Simulation summary

## IrSiTa in Pnma, geometry optimized at the r²SCAN level, axis convention b < a < c
r2SCAN meta-GGA results
mean Fermi velocity vF: 3.65 ×10⁵ m/s

## one Ga atom on free-standing monolayer GaSe with one Se vacancy in the upper face, at the transition state for passing through
r2SCAN+rVV10 results
height relative to the layer mid-plane (negative below): -3.05 Å
net atomic charge of Ga from Bader analysis: 0.52 e
Ga magnetic moment (Hirshfeld): 0.10 μ_B
total spin magnetic moment: 1 μ_B
minimum Ga–Se separation: 2.28 Å
shortest Ga–Ga interatomic distance: 2.43 Å

## Ga dangling bond (backed by three As) with added OH near the interface of Al2O3 on In0.5Ga0.5As(110), in In0.5Ga0.5As, 0.8 Å from interface 2 (lower (110) face of In0.5Ga0.5As, against Al2O3)
HSE06 hybrid DFT results
remark: one site in one model; the site was built around H, so may be tight; a lower structure may be missing; the passivant also bonds to other atoms; includes a wider rearrangement of the stack; not checked against measurements
binding energy (positive if bound) relative to a free OH radical, charge 0 before and after: 5.23 eV
binding energy (positive if bound) relative to a free OH radical (Fermi level at the VBM of In0.5Ga0.5As): 4.01 eV
binding energy (positive if bound) relative to a free OH radical (Fermi level at mid-gap of In0.5Ga0.5As): 4.27 eV
binding energy (positive if bound) relative to a free OH radical (Fermi level at the CBM of In0.5Ga0.5As): 4.53 eV

## Al4Ca in I4/mmm, Ca excess of 0.2 at.%
RPBE + transition-state theory with r2SCAN vibrations results
remark: the same calculation in r2SCAN missed its lab check on diffusion in compounds; a lower path may exist
Ea of Al net-transport diffusivity (not tracer) at 300 °C, ⊥ c: 0.35 eV
common logarithm of the basal-plane net-transport diffusivity (not the tracer value) of aluminum in cm²/s at 100 °C: -8.8
common logarithm of the basal-plane net-transport diffusivity (not the tracer value) of aluminum in cm²/s at 300 °C: -7.2
common logarithm of the basal-plane net-transport diffusivity (not the tracer value) of aluminum in cm²/s at 400 °C: -6.7

## acid-assisted hydrolytic rupture of the Si–F bond in Si(SiH3)3–F (a cluster mimicking halogen-etched silicon) by the H3O⁺ ion in aqueous media, 1 further explicit water, etchant at 1 mol/L, direct path with no adduct
PBE0-D3(BJ)/SMD//B3LYP-D4 results
remark: this method missed its lab check; rough, as its top isn't a saddle; with so few waters the separated reactants lie too high, so the etchant seems too reactive
overall free-energy barrier ΔG‡ (25 °C, largest climb from the reactants or any earlier minimum): 106.7 kJ mol⁻¹
log10(k_Eyring/s⁻¹) per bond at 25 °C with 1 mol/L etchant: -5.9

## the reaction Al(C2H5)3F* → Al(C2H5)2F* + C2H5* on Al-terminated RuAl(100)
optB88-vdW//rev-vdW-DF2 results
remark: this method puts whole depositions too far uphill
reaction energy at infinite separation of the adsorbed species: -0.35 eV

## Si(111):H with one H per top Si, etch step (*Si)3SiH + HBr(g) → (*Si)2SiHBr + *SiH (HBr breaking the Si-Si back bond), 1.15 nm² surface cell
RPBE//r2SCAN+rVV10 results
remark: not checked against measurements
E_ads before reaction (negative = bound): 0.05 eV
reaction energy from the separated reactants to the product: 0.54 eV

## amorphous InGaZnO4 generated with a cooling rate of 270 K/ps, O atom (bonded to 1 In and 2 Ga at 1.85 to 2.24 Å), undefected host, quenched structure no. 8
HSE06 on r2SCAN geometries results
remark: such values missed their lab check; a learned potential made the glass
¹⁷O quadrupolar coupling constant C_Q: 5.42 MHz

## Co substituted for Si at the (011) twin boundary in TiSi2 (C54 structure), 0.88 nm⁻² solute, setting a < b < c
GGA-PBEsol results
remark: the functionals differ on the solute's moment
Co solute magnetic moment: 0.38 μ_B

## gas-phase ion-pair formation e⁻ + Ti(NH2)(NMe2) → Ti(NMe2)⁺ + NH2⁻ + e⁻
B2GP-PLYP-D3(BJ)//ωB97X-D3(BJ) results
remark: not checked against measurements; a structure keeps a stray imaginary mode; an electronic state is unsure
thermodynamic threshold energy at 0 K: 9.34 eV

## oxygen vacancy (V_O) close to the interface between amorphous Al2O3 and amorphous InGaZn4O7, 1.4 Å into the amorphous InGaZn4O7 from interface 2, total charge 0, reaction: the O vacancy + H2 → 2 H on its cations
HISS + transition-state theory with a kT/h prefactor results
remark: one path at one site in one model; not checked against measurements
log10(k_reverse [s⁻¹]) at 125 °C, incl. ZPE: -5.6
log10(k_reverse [s⁻¹]) at 400 °C, incl. ZPE: 2.2

## sinoite (N2OSi2), Cr substitutional on Si (Cr(Si)), each chemical potential set to the energy per atom of the pure element
HSE06 hybrid DFT results
remark: a hybrid suits this metal reservoir poorly; not checked against measurements
defect formation energy of the -4 charge state for EF at the valence band edge: 24.43 eV

## isolated system of one neutral helium atom and one neutral vanadium atom, most stable electronic state found, E = 0 for the dissociated atoms
scalar-relativistic r2SCAN results
remark: not checked against measurements
interaction potential at an internuclear distance of 0.05 Å: 9300.8 eV
interaction potential at an internuclear distance of 0.07 Å: 5907.8 eV
interaction potential at an internuclear distance of 0.1 Å: 3508.2 eV
interaction potential at an internuclear distance of 0.125 Å: 2480.4 eV
interaction potential at an internuclear distance of 0.15 Å: 1847.4 eV
interaction potential at an internuclear distance of 0.2 Å: 1125.6 eV

## aqueous reaction in which H2O2 oxidizes the germanium cluster model GeH(GeH3)2-H at its Ge–H bond, 1 further explicit water, etchant at 1 mol/L, one-step oxidation
r2SCAN-D4/SMD//B3LYP-D4 results
remark: this method missed its lab check
G(reactant complex) − G(separated reactants) at 25 °C: 28.6 kJ mol⁻¹
free-energy barrier from the separated reactants for formation of the Ge–O and H–O bonds with cleavage of the Ge–H and O–O bonds at 25 °C: 86.9 kJ mol⁻¹
G_rel of the product complex (25 °C, reference: infinitely separated reactants): -332.5 kJ mol⁻¹

## one O atom on free-standing monolayer h-BN with a single N vacancy, the relaxed defect's two sides differ, and one is called the upper
r2SCAN+rVV10 results
remark: only between two bound sites, not for getting free; leaving the opening costs more
zero-point correction to the barrier to pass through the sheet from where it lands (from above): -0.02 eV

## In-Ga-Zn oxide (amorphous, 1:2:1 metal atomic ratio), Ga atom (with a share of the trapped electrons; neighbours O at 1.83, 1.86 and 1.89 Å; nearest metal In at 2.70 Å; 4.4 Å from the defect) at interstitial H (charge -1; as a hydroxyl; nearest metals In at 2.6 Å, Ga at 2.6 Å, In at 2.6 Å, Ga at 2.9 Å and Ga at 3.3 Å)
LAK ΔSCF on r2SCAN geometries results
remark: not checked against measurements; a learned potential made the glass; metals trap two of the electrons, and in HSE06 such forms are almost never as stable as charge +1; includes a lasting rearrangement of the glass; without the cell's charged background, about 0.2 eV higher per unit of positive charge
Ga 2p core-level binding energy shift relative to the Ga average in the defect-free film: -0.15 eV

## vacancy-compensated Dy-doped Hf0.5Zr0.5O2 (monoclinic, P21/c) with 12.5% Dy on cation sites and 3.12% vacancies on O sites, 0 GPa, Hf14Zr14Dy4O62 quasirandom supercell, single configuration
DFT-LDA results
εr^S (static, mean): 18.1
ε_min^S (static, smallest principal value): 15.6
intermediate principal component of the static permittivity tensor (clamped): 18.5
maximum principal value of the clamped static dielectric tensor (constant strain): 20.3

## amorphous GaZnO_x (Ga/Zn = 1/1), O vacancy (charge +1; the missing O was bonded to 2 Ga and 2 Zn; nearest metals Ga at 1.7 Å, Zn at 2.0 Å, Ga at 2.5 Å, Zn at 2.7 Å and Zn at 2.9 Å)
r2SCAN meta-GGA results
remark: not checked against measurements; a learned potential made the glass; this form is never the stable one in HSE06
standard deviation σ of the entire In, Ga and H hyperfine pattern in ESR: 74.2 mT
standard deviation of the full EPR spectrum due to In, Ga and H hyperfine splittings excluding the largest-contributing nucleus: 5.0 mT
participation ratio (PR) of the spin density as a fraction of a roughly 160-atom cell: 0.042

## zincblende AsGa in F-43m, missing As atom (v(As)), charge 0, spin 1/2, about Cs symmetry, nucleus: Ga with 3 As at 2.48 to 2.49 Å, with the most spin
HSE06 hybrid DFT results
remark: this charge is never the stable one
atomic spin population (Voronoi partitioning): 0.406 electrons
Ns↑ − Ns↓ in the atom's PAW sphere: 0.133 electrons
p-projected spin magnetization within the atom's PAW sphere: 0.172 electrons
d-projected spin magnetization within the atom's PAW sphere: -0.001 electrons

## an isolated pair of neutral As and Rh atoms, lowest electronic state found, relative to the separate atoms
scalar-relativistic r2SCAN results
remark: not checked against measurements
interaction potential at an internuclear distance of 0.3 Å: 9236.0 eV
interaction potential at an internuclear distance of 0.35 Å: 6160.2 eV
interaction potential at an internuclear distance of 0.4 Å: 4302.6 eV
interaction potential at an internuclear distance of 0.45 Å: 3112.3 eV
interaction potential at an internuclear distance of 0.5 Å: 2220.2 eV
interaction potential at an internuclear distance of 0.6 Å: 1180.3 eV

## amorphous In-Zn oxide (In:Zn = 1:3), O atom (bonded to 4 Zn at 1.87 to 2.17 Å), defect-free, quenched sample 3
r2SCAN meta-GGA results
remark: such values missed their lab check; a learned potential made the glass
¹⁷O quadrupolar coupling constant C_Q: 1.89 MHz
asymmetry parameter of the nuclear quadrupole interaction: 0.27

## the gas-phase dissociative electron attachment e⁻ + EtNH2 → CH3CHNH2⁻ + H, parent molecule: ethylamine
CCSD(T)//ωB97X-D3(BJ) results
remark: not checked against measurements
thermodynamic threshold energy at 0 K: 4.31 eV

## OH-terminated α-quartz SiO2(0001) (geminal silanols, 9.7 OH/nm²), etch step (*O)2SiF2 + HBr(g) → (*O)SiBrF2 + *OH (HBr breaking the Si-O back bond), 1.44 nm² surface cell
transition-state theory on rev-vdW-DF2//r2SCAN+rVV10 results
remark: r2SCAN+rVV10 missed its lab check on barriers
common logarithm of the rate in s⁻¹ per empty site for crossing the barrier from the gas at 1 Torr and 25 °C: -21.5
common logarithm of the rate in s⁻¹ per empty site for crossing the barrier from the gas at 1 Torr and 250 °C: -11.6
common logarithm of the rate in s⁻¹ per empty site for crossing the barrier from the gas at 1 Torr and 600 °C: -6.2
log10 of the rate constant in s⁻¹ for reaction from the adsorbed state at 25 °C: -19.1
log10 of the rate constant in s⁻¹ for reaction from the adsorbed state at 250 °C: -5.9
log10 of the rate constant in s⁻¹ for reaction from the adsorbed state at 600 °C: 1.1

## CNb in Fm-3m, γ-line for a rigid shift of 1/2[1-10] on the (111) plane
PBEsol on r2SCAN geometries results
remark: not checked against measurements
γus (normal relaxation only): 2707 mJ/m²

## dissociation of adsorbed CHCHCHCHC into adsorbed CCHCHCHC and H on Ru(0001)
RPBE//rev-vdW-DF2 results
Ea from the adsorbed reactant: 0.15 eV

## clean TiN(100), tricarbonyl(trimethylenemethane)ruthenium adsorbed on a full inhibitor layer of pyrrole (bound by pyrrole → C4H4N* + ½ H2; 3.9 per nm²), less one molecule per cell,, 1.78 nm² supercell
rev-vdW-DF2//r2SCAN+rVV10 results
remark: not checked against measurements; the inhibitors move aside, over an unknown barrier
non-dissociative adsorption energy (negative if bound): -0.85 eV

## the gas-phase dissociation GeCl4(NH3)⁺ (in loosely held pieces) → GeCl3(NH3)⁺ + Cl
ωB97M-V//ωB97X-D3(BJ) results
remark: not checked against measurements; DFT may falsely share the charge between the ion's pieces
E_diss at 0 K: 0.31 eV

## self-standing TiO2(001) film of 6 cationic layers derived from the bulk brookite structure, indexed with a = 9.2 Å, b = 5.4 Å, c = 5.1 Å, coverage of 2 NH3 per 50 Å² on each surface
r2SCAN+rVV10 results
remark: not checked against measurements
diagonal component of the surface stress tensor along the 5.44 Å cell edge (tension positive): 0.35 N/m
surface stress component perpendicular to the 5.44 Å axis (positive in tension): -0.28 N/m
magnitude of the surface stress fxy (x along the 5.44 Å cell edge): 0.02 N/m

## freestanding (001)-oriented Hf0.5Zr0.5O2 thin film 4 cation layers thick, cut from the ferroelectric orthorhombic Pca2_1 phase, unpassivated surfaces, lateral cell optimized, polar direction c, Hf and Zr ordered in alternate layers, areas and face polarities refer to the film as cut
r2SCAN+rVV10 results
remark: not checked against measurements; the film left that phase as it relaxed, and what it became depends on the search
mean cation–O bond length for 2-coordinate O on the negatively polarized surface: 1.97 Å
average Bader charge of O bonded to 2 cations at the negative polar face: -1.24 e
mean cation–O bond length for 4-coordinate O on the negatively polarized surface: 2.22 Å
average Bader charge of O bonded to 4 cations at the negative polar face: -1.37 e

## vacancy-compensated La-doped ZrO2 (monoclinic, P21/c) with 12.5% La on cation sites and 3.12% vacancies on O sites, 0 GPa, Zr28La4O62 quasirandom supercell, single configuration
DFT-LDA results
remark: not checked against measurements
mean electronic dielectric constant: 5.19

## the gas-phase dissociative ionization e⁻ + BiF2 → BiF⁺ + F + 2 e⁻
r2SCAN-D4//ωB97X-D3(BJ) results
remark: not checked against measurements
thermodynamic threshold energy at 0 K: 12.33 eV

## In-Ga-Zn oxide (amorphous, 2:2:1 metal atomic ratio), O atom (bonded to 1 In, 2 Ga and 1 Zn; 3.42 Å from the defect) at interstitial H (charge +1; as a hydroxyl; nearest metals Ga at 2.2 Å, Ga at 2.5 Å, Ga at 2.7 Å, In at 2.8 Å and Ga at 3.3 Å)
r2SCAN meta-GGA results
remark: such values missed their lab check; a learned potential made the glass
¹⁷O quadrupolar coupling constant C_Q: 4.82 MHz
asymmetry parameter of the nuclear quadrupole interaction: 0.64